DFT results

Q: What does HSE06 give for hexagonal MgB2 (r2SCAN-optimized geometry)?
A: The ballistic conductance per unit area across the (0001) plane is 0.705 ×10¹⁵ S/m², the ballistic conductance per unit area across the (10-10) plane is 0.783 ×10¹⁵ S/m², the ballistic conductance per unit area across the (11-20) plane is 0.781 ×10¹⁵ S/m² and the ballistic conductance per unit area across the (10-11) plane is 0.766 ×10¹⁵ S/m².

Q: What does ωB97M-V/SMD//B3LYP-D4 give for the second reaction intermediate for Si–N bond cleavage by H3PO4 in the silicon nitride cluster model Si(NH2)3-NHSiF3 in aqueous solution (3 further explicit waters, etchant at 1 mol/L, associative path; at this point: adduct)?
A: The Si–N(leaving group) Wiberg bond index is 0.70, the IAO net charge q(Si) of the central atom is 1.73 e, the IAO charge on the leaving N is -1.20 e and the Si-O WBO (newly formed bond) is 0.48.

Q: What does RPBE//rev-vdW-DF2 give for c-[C(CH(CH2)(CH3))CHCC(CH3)(O)CHCH]* → c-[C(CH(CH2)2)CHCC(CH3)(O)CHCH]* + H* on Ru(10-15) (remark: not checked against measurements)?
A: The energy change of the surface reaction, each species adsorbed on its own is 0.38 eV.

Q: What does rev-vdW-DF2 give for CH3O on Mo(111) (simulation cell of 1.2 nm² in the surface plane) (remark: the surface itself rearranges; a forced packing, past saturation)?
A: The average formation energy per adsorbate at a coverage of 14.1 nm⁻², relative to gas-phase CH4, H2O and H2 is 0.81 eV.

Task: estimate the r²SCAN+rVV10 result for t-phase ZrO2 (space group P42/nmc) with 6.25 cation% Si and 6.25 cation% Ti (fully relaxed, single Zr28Si2Ti2O64 SQS) (remark: the tetragonal cell is distorted, and is tetragonal only on average; the cell is held, and may deform if free).
Answer: effective frequency of the polar phonons 220 cm-1

Task: estimate the transition-state theory on r²SCAN+rVV10 result for the reaction Hf(NEtMe)4 → Hf(NEtMe)3* + NEtMe* (Hf(NEtMe)4 = tetrakis(ethylmethylamido)hafnium) on bare Cu(100) (1.01 nm² cell, gas at 10 Pa) (remark: this method missed its lab check on sticking probabilities; crowded by its periodic images; the product can fall back, so it assumes a further step that takes 1 s).
Answer: log₁₀ of the net reaction rate per surface site (s⁻¹) at 150 °C, side reactions ignored 4.0, log₁₀ of the net reaction rate per surface site (s⁻¹) at 250 °C, side reactions ignored 3.6, log₁₀ of the net reaction rate per surface site (s⁻¹) at 350 °C, side reactions ignored 2.2 and log₁₀ of the net reaction rate per surface site (s⁻¹) at 450 °C, side reactions ignored -0.5

Q: What does ωB97X-D3(BJ) give for the gas-phase oxidative addition Rh(Me-amd)(CO)2 + NH3 → RhH(Me-amd)(NH2)(CO)2 (Me-amd: N,N'-dimethylacetamidinate) (remark: a species has a lower, rearranged form)?
A: The 298 K reaction entropy at 1 bar is -158.8 J/(mol K) and the ΔZPVE from reactants to products is 2.0 kJ/mol.

Q: What does PBEsol give for Hf0.5Zr0.5O2:Ga (Pca2₁, 6.25% cation-site substitution, 1.56% of O sites vacant for charge balance) ((001) film, +1% biaxial strain, Hf15Zr15Ga2O63 SQS cell, homogeneous polarization switching via Pbcm with O crossing the cation planes) (remark: the same calculation in r2SCAN+rVV10 missed its lab check; real films switch at far lower fields)?
A: The E_c,int from the path's maximum slope, forward direction is 17.0 MV/cm and the intrinsic switching field from the maximum slope of the energy path, backward is 15.3 MV/cm.